When n-type conduction in monoclinic ThCN (C2/m, no. 12) is calculated with r2SCAN + SOC, the thermoelectric power (TEP) at 300 K with doping of 1e+18 per cubic centimetre is -674 μV K⁻¹, the thermoelectric power (TEP) at 300 K with doping of 1e+19 per cubic centimetre is -475 μV K⁻¹, the thermoelectric power (TEP) at 300 K with doping of 1e+20 per cubic centimetre is -277 μV K⁻¹ and the thermoelectric power (TEP) at 300 K with doping of 1e+21 per cubic centimetre is -82 μV K⁻¹.